Simulation summary

formula	space group	method	remark	result
orthorhombic Sc$_{5}$Sb$_{2}$	Cmcm, No. 63	r²SCAN	-	plasma frequency 2.36 eV; rms electron group velocity at E$_{F}$ 2.37 ×10⁵ m/s; product of resistivity and mean free path 22.6 ×10⁻¹⁶ Ω m²; plasma frequency along the direction where it is lowest 0.92 eV; largest principal plasma frequency 2.86 eV; ρλ product along the best axis 15.3 ×10⁻¹⁶ Ω m²
rhombohedral Ba$_{3}$In$_{2}$Sn$_{7}$	R-3m, No. 166	r²SCAN	-	width of the hyperbolic region 0.00 eV; interband ε$_{2}$ averaged over 800–2500 nm 74
tetragonal Au$_{14}$ZnIn	P4/mmm, No. 123	r²SCAN	-	plasma frequency 7.41 eV; rms electron group velocity at E$_{F}$ 11.4 ×10⁵ m/s; product of resistivity and mean free path 10.5 ×10⁻¹⁶ Ω m²; plasma frequency along the direction where it is lowest 7.28 eV; largest principal plasma frequency 7.48 eV; ρλ product along the best axis 10.2 ×10⁻¹⁶ Ω m²
LaY12In3	P4/mmm	r²SCAN	-	mean Bader basin volume V$_{Bader}$ of La 37.7 Å^3; mean Bader basin volume V$_{Bader}$ of Y 25.8 Å^3; mean Bader basin volume V$_{Bader}$ of In 45.4 Å^3
orthorhombic Tl$_{2}$PdBr$_{3}$F	Amm2, No. 38	r²SCAN+rVV10	-	conduction-band effective mass along b 0.34 m0; effective electron mass in the c direction 1.1 m0; electron effective mass m$_{e}$* along the a direction 4.5 m0
rhombohedral BaSr$_{2}$Au	R3m, No. 160	r²SCAN	-	mean Bader basin volume V$_{Bader}$ of Ba 68.0 Å^3; mean Bader basin volume V$_{Bader}$ of Sr 33.5 Å^3; mean Bader basin volume V$_{Bader}$ of Au 54.5 Å^3
rhombohedral La$_{2}$Mg$_{15}$In$_{2}$	R-3m, No. 166	r²SCAN	-	shortest Mg–Mg distance 2.93 Å; shortest In–In distance 3.00 Å; NN La–In separation 3.47 Å
Ba4ZrAs4	P42/nmc	r²SCAN+rVV10	-	principal component of the electric field gradient at the barium site -3.82 ×10²¹ V/m²; Ba-site field-gradient asymmetry parameter 0.91; absolute value of eQV_zz/h at the barium nucleus 21.8 MHz; highest pure quadrupole resonance frequency of barium 12.3 MHz; principal component of the electric field gradient at the zirconium site 1.39 ×10²¹ V/m²; Zr-site field-gradient asymmetry parameter 0.00
tetragonal Pd$_{2}$ZnAl	P4/mmm, No. 123	r²SCAN	-	formation energy per atom -0.75 eV/atom
BaLaAu3	Cmcm	r²SCAN	-	DOS(E$_{F}$) (with SOC) 0.52 per eV per atom
TiTa2B6	P6/mmm	r²SCAN	-	real permittivity ε′ at 633 nm -10; imaginary part of the dielectric constant at a wavelength of 633 nm 17
tetragonal ZrCo$_{4}$Zn$_{8}$	I4/mmm, No. 139	r²SCAN	-	DOS(E$_{F}$) 0.50 per eV per atom
monoclinic Ag$_{2}$OF$_{2}$	C2/m, No. 12	r²SCAN	-	calculated band gap E$_{g}$ 0.53 eV
ZrZnGaAl	Pmmm	r²SCAN	metallic, and in good metals electrons carry most of the heat	electronic thermal conductivity from the Wiedemann–Franz law at 300 K 100 W/(m·K); B/G ratio 1.39; compressional wave velocity 5.91 km s⁻¹; shear wave velocity 3.59 km s⁻¹; Debye velocity 3.96 km s⁻¹; θ$_{Debye}$ 463 K; κ$_{min}$ 1.1 W/(m·K)
monoclinic Hf$_{2}$ZrNiPd$_{3}$As$_{4}$	Pm, No. 6	r²SCAN	-	DOS(E$_{F}$) 0.098 per eV per atom
hexagonal Y$_{4}$C$_{2}$BiSb	P-6m2, No. 187	r²SCAN	-	C11 141 GPa; C12 56.0 GPa; C13 57.9 GPa; C33 159 GPa; C44 45.4 GPa
tetragonal Mn$_{2}$Fe$_{5}$Al	I4/mmm, No. 139	r²SCAN	-	unscreened Drude plasma energy 2.96 eV; unscreened plasma energy (minimum over polarisation directions) 2.17 eV; localized surface plasmon resonance quality factor −ε$_{1}$/ε$_{2}$ at 633 nm 0.20; solar absorptance α$_{s}$ (opaque) 38 %; VLT (10 nm film) 17 %; interband ε$_{2}$ averaged over 800–2500 nm 46
orthorhombic Sr$_{2}$ZnPdO$_{5}$	Cmc2$_{1}$, No. 36	r²SCAN	-	electron effective mass m* 1.20 m0
NH4CdBr3	Pnma	r²SCAN+rVV10	-	average net Bader charge per N atom -1.14 e; average net Bader charge per H atom 0.48 e; average net Bader charge per Cd atom 1.09 e; average net Bader charge per Br atom -0.62 e
Eu3Ga5	Cmcm	r²SCAN	metallic, and in good metals electrons carry most of the heat	B/G ratio 1.39; compressional wave velocity 3.73 km s⁻¹; shear wave velocity 2.26 km s⁻¹; Debye velocity 2.50 km s⁻¹; θ$_{Debye}$ 261 K; κ$_{min}$ 0.56 W/(m·K)
TaVSi4	P2	r²SCAN	-	plasma frequency 2.85 eV; rms electron group velocity at E$_{F}$ 3.22 ×10⁵ m/s; product of resistivity and mean free path 23.0 ×10⁻¹⁶ Ω m²; plasma frequency along the direction where it is lowest 2.38 eV; largest principal plasma frequency 3.56 eV; ρλ product along the best axis 22.0 ×10⁻¹⁶ Ω m²
tetragonal BaFeAm$_{2}$S$_{5}$	I4/mcm, No. 140	r²SCAN	-	atomic volume 22.9 Å^3/atom
orthorhombic BaSr$_{3}$Pd	Pmn2$_{1}$, No. 31	r²SCAN+rVV10	-	formation energy per atom -0.27 eV/atom
LaAgIn	Imm2	r²SCAN	-	volume-normalized absorption cross section of a small nanosphere in water (400–700 nm) 21 μm²/μm³; volume-normalized absorption cross section of a small nanosphere in water (700–1350 nm) 5.0 μm²/μm³